DFT results

- the reaction CH3C(O)2CHC(O)O* → CH3C(O)2CC(O)O* + H* on Rh(100): r2SCAN+rVV10//rev-vdW-DF2 (remark: the same calculation in rev-vdW-DF2 missed its lab check) forward activation barrier from the adsorbed reactant 0.95 eV
- cyclo[CCCH2CHCHCHCHCH2]* → cyclo[CCCH2CHCHCHCHCH]* + H* on Al/Cu-terminated θ-CuAl2(101): optB88-vdW//rev-vdW-DF2 (remark: the same calculation in rev-vdW-DF2 missed its lab check) forward activation barrier from the adsorbed reactant 1.17 eV
- transfer of a 1,3-cyclohexadiene ligand from adsorbed IrO(chd) to the Ir(100) surface to leave adsorbed IrO, chd: 1,3-cyclohexadiene: optB88-vdW//rev-vdW-DF2 (remark: the same calculation in rev-vdW-DF2 missed its lab check; the barrier may be far too high, as the path may not begin at the reactant's lowest pose; DFT didn't follow the whole path; the saddle is mainly another motion than the bond's breaking) forward activation barrier from the adsorbed reactant 1.42 eV
- reaction Ru(tmm)(CO)3* → Ru(tmm)(CO)2* + CO* on Ru(10-15) precovered with 8.9 CO per nm², 1.69 nm² cell, tmm: trimethylenemethane: optB88-vdW//rev-vdW-DF2 (remark: the same calculation in rev-vdW-DF2 missed its lab check on clean surfaces' barriers; an adsorbed state may be short-lived) forward activation barrier from the adsorbed reactant 0.13 eV
- the reaction BH3* → BH2* + H* on Mo(321) precovered with 16.2 B per nm², 1.11 nm² cell: rev-vdW-DF2 (remark: this method missed its lab check on clean surfaces' barriers; the barrier may be too high, as the path starts above the reactants' lowest state; the surface itself rearranges; the layer rearranges into a higher form than its reference, and a lower one may exist; the search may have missed a lower arrangement of the layer) forward activation barrier from the adsorbed reactant 0.65 eV, transition-state energy relative to the separately adsorbed products 0.74 eV, ETS − E(gas-phase reactant) -2.10 eV, TS energy shift, covered minus clean surface, gas-referenced 0.75 eV
- reaction Ni(cyclo[C(CHCH3)CHCHCHCH])(EtCp)* → Ni(EtCp)* + cyclo[C(CHCH3)CHCHCHCH]* on Ni/Si-terminated NiSi(010) (axes b < a < c): r2SCAN+rVV10//rev-vdW-DF2 (remark: the same calculation in rev-vdW-DF2 missed its lab check; an adsorbate's ring lies on the surface, and has nearly left its metal; the surface itself rearranges) forward activation barrier from the adsorbed reactant 0.58 eV
- the reaction Si3H8* → SiH3SiH2SiH2* + H* on Ni-terminated δ-Ni2Si(100) (axes b < a < c) precovered with 2.9 PF3 per nm², 1.05 nm² cell: optB88-vdW//rev-vdW-DF2 (remark: the same calculation in rev-vdW-DF2 missed its lab check on clean surfaces' barriers; the layer rearranges into a higher form than its reference, and a lower one may exist; an adsorbate has partly split; it may split as it lands) forward activation barrier from the adsorbed reactant 0.06 eV
- AlClI3(ads) → AlClI2(ads) + I(ads) on Al-terminated D023-ZrAl3(110): rev-vdW-DF2 (remark: this method missed its lab check; an earlier saddle may be higher) forward activation barrier from the adsorbed reactant 0.02 eV